DFT results

| compound | case | functional | remark | result |
|---|---|---|---|---|
| BF2-OSi(OH)3 + F⁻ reaction in water (B-O cleavage, borosilicate glass cluster model) | 3 added explicit waters, c(etchant) = 1 mol/L, along the associative path | ωB97M-V/C-PCM//B3LYP-D4 | this method missed its lab check; no saddle was found, so a constrained structure stands in for it; in ωB97M-V/SMD it lies below a neighboring minimum, so is no barrier from that side | ΔG‡(TS1) vs. separated reactants (B–O formation, 25 °C) 2.4 kJ mol⁻¹ |
| Si-F bond breaking on halogen-etched silicon with H2O as the attacking species (SiH(SiH3)2-F cluster, aq.) | in neat water with 3 additional explicit waters, associative route | ωB97M-V/C-PCM//B3LYP-D4 | this method missed its lab check; in ωB97M-V/SMD it lies below a neighboring minimum, so is no barrier from that side | Gibbs free energy of the first transition state (Si-O bond formation and 2 H transfers) relative to the separated reactants at 25 °C 72.0 kJ mol⁻¹; ΔG(separated reactants → TS2) for Si–F bond cleavage with 2 transfers of H at 25 °C 76.6 kJ mol⁻¹ |
| reaction of HCl with Sc(OH)F(H2O)–OSc(OH)2(H2O) (model compound for Sc2O3) that cleaves the Sc–O linkage in aqueous solution | 1 M pre-complexed etchant, +3 explicit H2O, new metal-ligand bond forms first | LC-ωPBE-D3(BJ)/SMD//B3LYP-D4 | this method missed its lab check; the vibrations don't confirm a saddle; includes the metal's uptake of water; the metal may hold too few waters; forms with a further bridge, which can be much lower, were left out | ΔG‡(TS1) vs. separated reactants (Sc–Cl formation, 25 °C) -75.8 kJ mol⁻¹ |
| aqueous Si–N bond cleavage in SiF3-NHSiH3 (Si3N4 cluster model) by H2O with the assistance of H3PO4 | 3 added explicit waters, c(etchant) = 1 mol/L, along the associative path | ωB97M-V/C-PCM//B3LYP-D4 | this method missed its lab check; no saddle was found, so a constrained structure stands in for it | ΔG‡(TS1) vs. separated reactants (Si–O formation, 25 °C) 29.6 kJ mol⁻¹; G(TS6, Si-N breaking) − G(separated reactants) at 25 °C 5.0 kJ mol⁻¹ |
| the aqueous cleavage of the Si-C bond of Si(OH)3-CH(SiH3)2 (a cluster model of SiC or SiCO) by water | 3 further explicit waters, in pure water, associative path | LC-ωPBE-D3(BJ)/SMD//B3LYP-D4 | this method missed its lab check; in ωB97M-V/SMD it lies below a neighboring minimum, so is no barrier from that side | Gibbs free energy of the first transition state (Si-O bond formation and 2 H transfers) relative to the separated reactants at 25 °C 95.2 kJ mol⁻¹ |
| Si-H bond cleavage in SiH(GeH3)F-H (SiGe cluster model) by aqueous OH⁻ | 3 added explicit waters, c(etchant) = 1 mol/L, along the associative path | ωB97M-V/C-PCM//B3LYP-D4 | this method missed its lab check; no saddle was found, so a constrained structure stands in for it; in ωB97M-V/SMD it lies below a neighboring minimum, so is no barrier from that side | G(TS1) − G(separated reactants) for Si–O bond formation with H transfer at 25 °C 38.5 kJ mol⁻¹ |
| aqueous cleavage of the Ge-O bond of GeH(GeH3)2-OH (a cluster model of germanium) by F⁻ | 3 added explicit waters, c(etchant) = 1 mol/L, along the associative path | ωB97M-V/C-PCM//B3LYP-D4 | this method missed its lab check; no saddle was found, so a constrained structure stands in for it | ΔG‡(TS1) vs. separated reactants (Ge–F formation, 25 °C) 59.2 kJ mol⁻¹; Gibbs energy ΔG of the Ge–O bond-breaking transition state TS3 at 25 °C referenced to infinitely separated reactants 93.1 kJ mol⁻¹ |
| wet-etch step in which aqueous OH⁻ breaks the Ge-Si bond of the SiGe cluster model GeH2(SiH3)-SiH3 | 3 extra explicit H2O, [etchant] = 1 M, direct route, no adduct | ωB97M-V/SMD//B3LYP-D4 | this method missed its lab check; no saddle was found, so a constrained structure stands in for it | ΔG‡(TS1) from separated reactants for Ge–O formation, Ge–Si cleavage and H transfer at 25 °C 116.9 kJ mol⁻¹ |
| wet-etch step in which aqueous OH⁻ breaks the Ge-Si bond of the SiGe cluster model Ge(SiH3)3-SiH3 | 3 extra explicit H2O, [etchant] = 1 M, direct route, no adduct | LC-ωPBE-D3(BJ)/SMD//B3LYP-D4 | this method missed its lab check; in ωB97M-V/SMD it lies below a neighboring minimum, so is no barrier from that side | free energy ΔG at 25 °C of the first activated complex, in which Ge-O forms as Ge-Si breaks, taking the separated reactants as zero 131.2 kJ mol⁻¹ |
| wet-etch step in which aqueous HF2⁻ breaks the Si-Ge bond of the SiGe cluster model SiH2F-GeH3 | 3 added explicit waters, c(etchant) = 1 mol/L, along the associative path | LC-ωPBE-D3(BJ)/SMD//B3LYP-D4 | this method missed its lab check; no saddle was found, so a constrained structure stands in for it | ΔG‡(TS1) vs. separated reactants (Si–F formation, 25 °C) 32.4 kJ mol⁻¹ |
| splitting of the Ge-Ge bond by aqueous F⁻ in the Ge(GeH3)2(OH)-GeH3 cluster representing germanium | 3 extra explicit H2O, [etchant] = 1 M, direct route, no adduct | ωB97M-V/C-PCM//B3LYP-D4 | this method missed its lab check; no saddle was found, so a constrained structure stands in for it | free energy of TS1 (forming Ge-F, breaking Ge-Ge) relative to isolated reactants at 25 °C 105.1 kJ mol⁻¹ |
| Si-H scission by HF (aq., SiH(GeH3)2-H cluster for SiGe) | 3 added explicit waters, c(etchant) = 1 mol/L, along the associative path | ωB97M-V/SMD//B3LYP-D4 | this method missed its lab check; in ωB97M-V/SMD it lies below a neighboring minimum, so is no barrier from that side | Gibbs free energy of the first transition state (Si-F bond formation and 2 H transfers) relative to the separated reactants at 25 °C 72.1 kJ mol⁻¹ |
| aqueous cleavage of the Si-F bond of SiF3-F by HO2⁻ (keeping its O-O bond) | 3 added explicit waters, c(etchant) = 1 mol/L, along the associative path | ωB97M-V/C-PCM//B3LYP-D4 | this method missed its lab check; no saddle was found, so a constrained structure stands in for it | ΔG‡(TS1) vs. separated reactants (Si–O formation, 25 °C) 24.0 kJ mol⁻¹ |
| Si-Si bond oxidation step in aqueous H2O2 for SiF2-Si on a (100)-like edge of a ten-atom cage cluster cut from bulk Si and terminated with H | 1 M etchant, +3 explicit H2O, multi-step oxidation | r²SCAN-D4/SMD//B3LYP-D4 | this method missed its lab check; in ωB97M-V/SMD it lies below a neighboring minimum, so is no barrier from that side | G(TS1) − G(separated reactants) for Si–O bond formation with H transfer at 25 °C 27.6 kJ mol⁻¹ |
| water attack on cluster-modeled SiGe (Ge(SiH3)2F-SiH3) with Ge-Si bond rupture in aqueous solution | in neat water with 3 additional explicit waters, associative route | LC-ωPBE-D3(BJ)/SMD//B3LYP-D4 | this method missed its lab check; no saddle was found, so a constrained structure stands in for it | ΔG‡(TS1) vs. separated reactants (Ge–O formation, 25 °C) 30.2 kJ mol⁻¹ |
| the aqueous cleavage of the Si-O bond of Si(OH)3-OSiH3 (a cluster model of SiO2) by H2O2 (keeping its O-O bond) | 3 further explicit waters, etchant at 1 mol/L, associative path | LC-ωPBE-D3(BJ)/SMD//B3LYP-D4 | this method missed its lab check; in ωB97M-V/SMD it lies below a neighboring minimum, so is no barrier from that side | G(TS1) − G(separated reactants) for Si–O bond formation with H transfer at 25 °C 71.4 kJ mol⁻¹ |
| the aqueous oxidation of the Si-Si bond of Si(SiH3)F2-SiH3 (a cluster model of silicon) by ClO⁻ | 3 further explicit waters, etchant at 1 mol/L, multistep oxidation | LC-ωPBE-D3(BJ)/SMD//B3LYP-D4 | this method missed its lab check; no saddle was found, so a constrained structure stands in for it | ΔG‡(TS1) vs. separated reactants (Si–O formation, 25 °C) 42.0 kJ mol⁻¹ |
| Si-H scission by HF (aq., Si(GeH3)2(SiH3)-H cluster for SiGe) | 3 added explicit waters, c(etchant) = 1 mol/L, along the associative path | ωB97M-V/C-PCM//B3LYP-D4 | this method missed its lab check; in ωB97M-V/SMD it lies below a neighboring minimum, so is no barrier from that side | Gibbs free energy of the first transition state (Si-F bond formation and 2 H transfers) relative to the separated reactants at 25 °C 95.3 kJ mol⁻¹ |
| the aqueous cleavage of the Si-F bond of SiH3-F by water (helped by HF) | 3 further explicit waters, etchant at 1 mol/L, associative path | r²SCAN-D4/SMD//B3LYP-D4 | this method missed its lab check; no saddle was found, so a constrained structure stands in for it | ΔG‡(TS1) vs. separated reactants (Si–O formation, 25 °C) 27.1 kJ mol⁻¹ |
| aqueous oxidation of the Si-H bond of Si(SiH3)(CH3)(OH)-H (a cluster model of silicon with carbon) by HO2⁻ | 1 M etchant, +3 explicit H2O, multi-step oxidation | ωB97M-V/C-PCM//B3LYP-D4 | this method missed its lab check; no saddle was found, so a constrained structure stands in for it | ΔG‡(TS1) vs. separated reactants (Si–O formation, 25 °C) 28.1 kJ mol⁻¹ |
| aqueous-phase reaction of HF, aided by H3O⁺, with the silicon nitride model compound Si(NH2)F2-NH2 to break the Si–N bond | 1 M pre-complexed etchant, +3 explicit H2O, associative route | DLPNO-CCSD(T)/CBS//B3LYP-D4 plus ωB97M-V/SMD solvation | this method missed its lab check; in ωB97M-V/SMD it lies below a neighboring minimum, so is no barrier from that side | G(TS1) − G(separated reactants) for Si–F bond formation with H transfer at 25 °C 10.4 kJ mol⁻¹; G_rel of the 2nd TS (H transfer, 25 °C, reference: reactants at infinite separation) -64.5 kJ mol⁻¹; G(TS4) − G(separated reactants) for H transfer at 25 °C -128.2 kJ mol⁻¹ |
| oxidation of the Ge–Si bond in the SiGe cluster model GeHF2-SiH3 by H2O2 in aqueous solution | 1 M etchant, +3 explicit H2O, multi-step oxidation | r²SCAN-D4/SMD//B3LYP-D4 | this method missed its lab check; in ωB97M-V/SMD it lies below a neighboring minimum, so is no barrier from that side | G(TS1) − G(separated reactants) for Si–O bond formation with H transfer at 25 °C 33.8 kJ mol⁻¹; Gibbs free energy of TS2 (Ge–Si bond cleavage with H transfer) relative to the separated reactants at 25 °C 34.8 kJ mol⁻¹ |
| aqueous cleavage of the Si-H bond of Si(OH)-H on an edge of a ten-atom cage cut from silicon and capped with H, as on a (100) face (a cluster model of silicon) by F⁻ | 3 added explicit waters, c(etchant) = 1 mol/L, along the associative path | ωB97M-V/SMD//B3LYP-D4 | this method missed its lab check; no saddle was found, so a constrained structure stands in for it | ΔG‡(TS1) vs. separated reactants (Si–F formation, 25 °C) 46.8 kJ mol⁻¹ |
| water attack on cluster-modeled SiGe (SiH2(OH)-Ge(SiH3)3) with Si-Ge bond rupture in aqueous solution | in neat water with 3 additional explicit waters, associative route | r²SCAN-D4/SMD//B3LYP-D4 | this method missed its lab check; the vibrations don't confirm a saddle | ΔG‡(TS1) vs. separated reactants (Si–O formation, 25 °C) 48.0 kJ mol⁻¹ |